crystal, system, method, remark, smallest-magnitude principal value of the ⁶⁹Ga hyperfine tensor [MHz], ⁶⁹Ga principal hyperfine coupling constant (second largest in magnitude) [MHz], largest-magnitude principal value of the ⁶⁹Ga hyperfine tensor [MHz]
gallium nitride (GaN), "complex of a Ca substitutional on Ga and interstitial Li (Ca_Ga–Li_i), charge +1, spin 1/2, about Cs symmetry, nucleus: Ga with 4 N at 1.93 to 1.95 Å, 3.27 Å from the atom with the most spin", HSE06, the isotropic part lacks core polarization, -8.27, -9.65, -10.2